Computed values

When the product complex of the gas-phase abstraction Cu(hfac)(cod) + OH → Cu(cyclo[CH2CH2CHCHCH2CHCHCH])(hfac) + H2O (doublet; cod: 1,5-cyclooctadiene, hfac: hexafluoroacetylacetonate) is calculated with PW6B95-D3(BJ)//ωB97X-D3(BJ) (remark: not checked against measurements), the H_rel (298 K, separated reactants as zero) is -164.7 kJ mol⁻¹.
We ran ωB97M-V//ωB97X-D3(BJ) on an intermediate of the gas-phase ligand exchange Rh(C2H4)2(acac) + SiH3N(CH3)2 → Rh(N(CH3)2)(C2H4)2 + SiH3OC(CH3)(CHC(CH3)(O)) (singlet, with both the old and the new bonds; acac: acetylacetonate) (remark: not checked against measurements) and found that its H_rel (298 K, separated reactants as zero) is 27.6 kJ mol⁻¹.
We ran PBE0-D3(BJ)//ωB97X-D3(BJ) on the post-reaction complex of the ligand exchange BH2CH3 + SiH4 → BH3 + SiH3CH3 in the gas phase (in the singlet electronic state) (remark: not checked against measurements) and found that its H_rel (298 K, separated reactants as zero) is -52.1 kJ mol⁻¹.
When the product complex of the gas-phase abstraction Ru(acac)3 + OH → Ru(CH3C(O)CHC(CH2)O)(acac)2 + H2O (triplet; acac: acetylacetonate) is calculated with ωB97M-V//ωB97X-D3(BJ) (remark: not checked against measurements), the H_rel (298 K, separated reactants as zero) is -131.5 kJ mol⁻¹.